Computed values

| formula | space group | theory | remark | formation enthalpy [eV/atom] | experimental value |
|---|---|---|---|---|---|
| MoI$_2$ | Cmce | r²SCAN+rVV10, corrected for spin-orbit coupling | - | -0.4 | formation enthalpy = -105 kJ/mol |
| rock-salt NaBr | Fm-3m | revPBE | - | -1.6 | formation enthalpy = -86.73 kcal/mol (291 K) |
| antifluorite K2Se | Fm-3m | PBE+D3 | - | -1.1 | formation enthalpy = -372.6 kJ/mol, or -1.287 eV/atom |
| Co$_3$O$_4$ | Fd$\bar{3}$m | DFT-PBE | - | -1.0 | formation enthalpy = -210 kcal/mol, or -1.3 eV/atom (spinel, 298 K) |
| tetragonal PbTiO3 | P4mm | BLYP | it relaxed far from the starting structure | -2.4 | formation enthalpy = -1145.2 kJ/mol, or -2.3738 eV/atom (tetragonal, 298 K) |
| ZnSb$_2$O$_6$ | P4$_2$/mnm | r²SCAN+rVV10, corrected for spin-orbit coupling | - | -1.7 | - |
| Cs3Bi2Br9 | P-3m1 | DFT (LDA) | - | -1.2 | - |
| ZnNa$_2$Ge$_2$Se$_6$ | I4/mcm | BLYP | - | -0.6 | - |